Simulation summary

Compound & Symmetry & System & Functional & Result \\
\hline
Nb4IrPd3Si4 & Pm & - & r2SCAN+SOC & DOS within ~0.4 eV of EF 0.489 states/eV per atom \\
K2NiF4-type Ca₂SiO₄(100) surface & - & 7.1 Å slab & rigid-ion Morse (force field) & surface energy per unit area 1.43 J m-2 \\